Computed values

formula	symmetry	theory	result
Nb6IrSi(131) surface	#53	r2SCAN	work function φ 3.93 eV
V3C8O6	#162	r2SCAN	transparency bandwidth above the lowest plasmon energy 0.42 eV; spectral bandwidth of optical hyperbolicity 0.51 eV; metric chroma (C*) 8; CIELAB lightness 47; red–green coordinate a* -7; color coordinate b* -4
WRuSi(012) surface	#62	r2SCAN	surface energy σ 2.50 J/m²
NaIn2GaSe3	Pnnm	r²SCAN with independent particles and HSE06's gap	spread in the absorption edge across light polarizations 0.54 eV; high-frequency dielectric constant ε∞ in the independent-particle approximation 9.05; maximum theoretical power conversion efficiency (PCE) of a solar absorber layer 500 nm thick 29.9 %; abs. coeff. (589 nm) 7.94 per μm
CaIn2O4	Fd-3m	r2SCAN	net spin moment 0.00 μB per atom
CsLu(O2)2	I41/a	r²SCANh	formation energy -1.91 eV per atom
ordered Ga0.5Al0.5Sb	#115	r²SCAN+rVV10 with independent particles and HSE06's gap	spread in the absorption edge across light polarizations 0.03 eV; high-frequency dielectric constant ε∞ in the independent-particle approximation 11.54; maximum theoretical power conversion efficiency (PCE) of a solar absorber layer 500 nm thick 24.7 %; abs. coeff. (589 nm) 3.69 per μm
PdTe3	R-3m	r²SCAN+rVV10	net spin moment 0.00 μB per atom